Computed values

When sodium lutetium bromide (Na₃LuBr₆) in P2₁/c is calculated with r2SCAN with spin-orbit coupling, ΔSCF scaled to measurement, the Bi³⁺ ¹S_0 → ³P_1 absorption energy is 3.29 eV.

We ran r2SCAN with spin-orbit coupling, ΔSCF scaled to measurement on cesium lithium scandium bromide (Cs₂LiScBr₆) in R3̄m and found that its Bi³⁺ ¹S_0 → ³P_1 absorption energy is 3.26 eV.

When cesium lithium scandium chloride (Cs₂LiScCl₆) in R3̄m is calculated with r2SCAN with spin-orbit coupling, ΔSCF scaled to measurement, the Bi³⁺ ¹S_0 → ³P_1 absorption energy is 3.74 eV.

We ran r2SCAN with spin-orbit coupling, ΔSCF scaled to measurement on rubidium zirconium oxide (Rb₂ZrO₃) in Cmcm (ion: Bi3+) and found that its Bi³⁺ ¹S_0 → ³P_1 absorption energy is 3.16 eV and its Eem(Bi³⁺) is 1.82 eV.